Simulation summary

We ran ωB97M-V//ωB97X-D3(BJ) on the gas-phase reaction HfCp2Cl2 + SiH3OSiOSiH3 → Hf(SiCl(OSiH3)2)Cp2Cl (second reactant: a molecular model of a twofold Si, which is a silylene; surface modeled: silica) (remark: not checked against measurements) and found that its heat of reaction ΔH at 298 K is -101.0 kJ/mol, its reaction Gibbs energy ΔrG at 100 °C and 1 bar is -26.9 kJ/mol, its reaction Gibbs energy ΔrG at 200 °C and 1 bar is -5.8 kJ/mol, its reaction Gibbs energy ΔrG at 300 °C and 1 bar is 15.5 kJ/mol and its reaction Gibbs energy ΔrG at 400 °C and 1 bar is 36.7 kJ/mol.